Simulation summary

Compound	Case	Theory	Remark	Enthalpy at 298 K with respect to the infinitely separated reactants [kJ/mol]
product complex of the gas-phase protolysis Ru(CH2CHCH2)2(cod) + HI → Ru(CH2CHCH2)(cod)I + CH3CHCH2	singlet; cod: 1,5-cyclooctadiene	ωB97M-V//ωB97X-D3(BJ)	not checked against measurements	-89.2
product complex formed when Sb(N(CH3)2)3 is protonolyzed by HCl in the gas phase to Sb(N(CH3)2)2Cl and HN(CH3)2	multiplicity = 1	PW6B95-D3(BJ)//ωB97X-D3(BJ)	not checked against measurements	-117.6
the product complex of the gas-phase ligand exchange Rh(acac)(cod) + SiH3N(CH3)2 → Rh(N(CH3)2)(cod) + SiH3OC(CH3)(CHC(CH3)(O))	singlet; acac: acetylacetonate, cod: 1,5-cyclooctadiene	PBE0-D3(BJ)//ωB97X-D3(BJ)	not checked against measurements	-36.4
entrance-channel complex of the protolysis IrF6(g) + CH3C(O)OH(g) → Ir(CH3C(O)O)F5(g) + HF(g)	quartet electronic state	r2SCAN-D4//ωB97X-D3(BJ)	not checked against measurements; strong spin-orbit coupling is left out	22.5
post-abstraction complex for TaBr5 + GeH3 → TaBr4 + GeH3Br (gas phase)	calculated as a doublet	ωB97M-V//ωB97X-D3(BJ)	not checked against measurements; strong spin-orbit coupling is left out	-120.4
intermediate of the gas-phase ligand exchange Ta(N(CH3)2)5 + Al(CH3)3 → Ta(N(CH3)2)4(CH3) + Al(N(CH3)2)(CH3)2	spin singlet, original and newly formed bonds coexisting	PBE0-D3(BJ)//ωB97X-D3(BJ)	not checked against measurements	-76.3
product complex of the gas-phase protolysis MgCp2 + HCOOH → Mg(HCOO)Cp + CpH	multiplicity = 1	r2SCAN-D4//ωB97X-D3(BJ)	not checked against measurements	-99.4
reactant complex of the gas-phase abstraction MoO2(acac)2 + OH → MoO2(CH3C(O)CHC(CH2)O)(acac) + H2O	doublet; acac: acetylacetonate	r2SCAN-D4//ωB97X-D3(BJ)	not checked against measurements	-50.0
reactant complex of the gas-phase abstraction Pt(MeCp)(CH3)3 + CF3 → Pt(MeCp)(CH2)(CH3)2 + CHF3	calculated as a doublet	ωB97M-V//ωB97X-D3(BJ)	not checked against measurements	-7.2
reactant complex of the gas-phase protolysis Ir(acac)(CO)2 + CH3CH(CH3)OH → Ir(CH3CH(CH3)O)(CO)2 + Hacac	singlet; Hacac: acetylacetone (enol), acac: acetylacetonate	PBE0-D3(BJ)//ωB97X-D3(BJ)	not checked against measurements	-24.0
reactant complex of the gas-phase oxidative addition CuCp + CH3CH2I → Cu(C2H5)CpI	multiplicity = 1	PW6B95-D3(BJ)//ωB97X-D3(BJ)	not checked against measurements	-109.3
gas-phase Cu(acac)2···CH3CH(CH3)OH reactant complex for protolysis to Cu(CH3CH(CH3)O)(acac) + acetylacetone	doublet; Hacac: acetylacetone (enol), acac: acetylacetonate	PBE0-D3(BJ)//ωB97X-D3(BJ)	not checked against measurements	-34.2
reactant complex of the gas-phase oxidative addition Ir(EtCp)(CO) + HCl → IrH(EtCp)Cl(CO)	triplet state	PBE0-D3(BJ)//ωB97X-D3(BJ)	not checked against measurements; strong spin-orbit coupling is left out	-29.2
the reactant complex of the gas-phase ligand exchange Ta(CH3)3Cl2 + Ga(CH3)3 → Ta(CH3)4Cl + Ga(CH3)2Cl	singlet	r2SCAN-D4//ωB97X-D3(BJ)	not checked against measurements	19.8
the reactant complex of the gas-phase protolysis TaH3Cp2 + HCOOH → TaH3(HCOO)Cp + CpH	singlet	r2SCAN-D4//ωB97X-D3(BJ)	not checked against measurements	-40.2
reactant complex of the gas-phase abstraction Ti(N(CH3)2)2Cl2 + H → Ti(CH3NCH2)(N(CH3)2)Cl2 + H2	calculated as a doublet	PBE0-D3(BJ)//ωB97X-D3(BJ)	not checked against measurements	-1.2
reactant complex (RC) of the protolysis Ru(NH2)2F3(g) + NH3(g) → Ru(NH2)3F2(g) + HF(g)	calculated as a doublet	PW6B95-D3(BJ)//ωB97X-D3(BJ)	not checked against measurements	-54.8
prereaction complex for the ligand exchange IrH2F4(g) + SiH4(g) → IrH3F3(g) + SiH3F(g)	calculated as a doublet	ωB97M-V//ωB97X-D3(BJ)	not checked against measurements; a species has a lower, rearranged form; strong spin-orbit coupling is left out	22.8
the reactant complex of the gas-phase protolysis MoBr4 + (CH3)2NNH2 → Mo(CH3N(CH3)NH)Br3 + HBr	triplet	PBE0-D3(BJ)//ωB97X-D3(BJ)	not checked against measurements	-101.9
product-complex minimum on the gas-phase potential energy surface for the protolysis WOCl3F + HCl → WOCl4 + HF	multiplicity = 1	r2SCAN-D4//ωB97X-D3(BJ)	not checked against measurements	-2.2
reactant complex of the gas-phase oxidative addition Ru(cod)(CO)2 + SiH2Cl2 → Ru(SiH2Cl)(cod)Cl(CO)2	singlet; cod: 1,5-cyclooctadiene	ωB97M-V//ωB97X-D3(BJ)	not checked against measurements	-40.6
reactant complex of the gas-phase abstraction Ni(dmap)2 + CH3 → Ni(CH3N(CH2)CH2CH(CH3)O)(dmap) + CH4	doublet; dmap: 1-dimethylamino-2-propoxide	ωB97M-V//ωB97X-D3(BJ)	not checked against measurements	-11.3
the reactant complex of the gas-phase abstraction RuCl2(CO)3 + SiCl3 → RuCl(CO)3 + SiCl4	doublet	PBE0-D3(BJ)//ωB97X-D3(BJ)	not checked against measurements	-134.1
product complex of the gas-phase ligand exchange Rh(hfac)(CO)2 + Zn(C2H5)2 → Rh(C2H5)(CO)2 + Zn(C2H5)(hfac)	singlet; hfac: hexafluoroacetylacetonate	ωB97M-V//ωB97X-D3(BJ)	not checked against measurements	-76.0